According to r2SCAN+rVV10, the Na(111) (Im-3m)/AlTi4N3(0001) (P63/mmc) interface has an ideal work of separation (W_sep) of 1.48 J/m^2, a minimum interfacial distance of 2.94 angstrom and a ΔΦ (film relative to the substrate) of -2.20 eV.
According to r2SCAN+rVV10, the Ta5B6(010) (Cmmm)/Zr3GeO8(001) (I-42m) interface has a minimum interfacial distance of 1.49 angstrom.
According to r2SCAN+rVV10 with HSE06 band edges, Au(111) (Fm-3m) on a Se(10-10) (P3121) substrate (remark: this method failed a lab check: a barrier's change between two metals on one substrate) has an electron barrier height of 0.603 eV and a hole barrier height of 0.972 eV. Experimentally, Au on Se (amorphous) has a Schottky barrier for electrons of 1.3 eV (internal photoemission) and a Schottky barrier for holes of 0.85 eV (internal photoemission).
At the GW (G0W0@r2SCAN) level, LiGeS2 in P-1 (start: r²SCAN) shows a computed electronic band gap of 3.63 eV.
At the r2SCAN+rVV10 level, the Cr2AlC(10-10) (P63/mmc)/RbTmO2(10-14) (R-3m) interface shows a minimum interfacial distance of 1.80 angstrom and an interface dipole Δ of 3.09 eV.
At the r2SCAN+rVV10 with HSE06 band edges level, Pnma CaZrO3(010) on F-43m GaAs(100), fit 2 shows a valence band offset of the film with respect to the substrate of -3.19 eV and a conduction band offset of the film with respect to the substrate of 1.13 eV.
At the r²SCAN level, cubic GaLi2Mg in F-43m shows a bulk modulus B of 37 GPa.
At the r2SCAN+rVV10 with HSE06 band edges level, a Nb2O5(100) (C2/c)/LiBr(110) (Fm-3m) heterostructure shows a valence band offset of the film with respect to the substrate of -1.89 eV and a conduction band offset of the film with respect to the substrate of -3.92 eV.
At the r2SCAN+rVV10 with HSE06 band edges level, Pt(111) (Fm-3m) on a Ca3V2O8(201) (C2/m) substrate (remark: this method failed a lab check: a barrier's change between two metals on one substrate) shows an electron barrier height of 1.72 eV and a hole barrier height of 3.28 eV.
At the r2SCAN+rVV10 level, P4mm BaTiO3(100) on Pmc21 InGaN2(100) [wurtzite (11-20)] shows an ideal work of separation (W_sep) of 2.69 J/m^2, a minimum interfacial distance of 1.97 angstrom and an interface dipole Δ of 0.505 eV.
According to r2SCAN+rVV10, the CoPt(001) (P4/mmm)/Au(100) (Fm-3m) interface has an ideal work of separation (W_sep) of 3.54 J/m^2, a minimum interfacial distance of 2.55 angstrom and a ΔΦ (film relative to the substrate) of -0.589 eV.
At the r²SCAN level, La on InP(110) shows an interfacial energy γ of -3.86 J/m^2.